DFT results

Q: What does DFT-PBEsol give for CaZn3Cu2 [P6/mmm]?
A: The ρ is 6.331 g/cc, the mean distance to the closest neighbouring atom is 2.606 Å, the lattice parameter along the a axis is 5.207 Å, the lattice parameter c is 4.059 Å, the mean Zn–neighbor distance (6 nearest neighbors) is 2.551 Å and the mean Cu–neighbor distance (6 nearest neighbors) is 2.525 Å.

Task: estimate the vdW-DF-C09 result for HfGeZr$_{2}$O$_{8}$ [P$\bar{4}$2m, No. 111] (remark: doubtful: it includes the strain energy of another functional's geometry).
Answer: enthalpy of formation -3.30 eV atom⁻¹

Task: estimate the DFT-PBEsol result for Nb$_{4}$CN [P2$_{1}$/m, No. 11].
Answer: mean density of states in a window of roughly ±0.4 eV centred on E$_{F}$ 0.435 states/eV per atom

Q: What does DFT-r2SCAN give for a (10$\bar{1}$0)-oriented slab of Ta$_{2}$C (roughly 8 Å in thickness, outermost Ta sites occupied by Ti)?
A: The net magnetization is 0.26 μ_B/atom.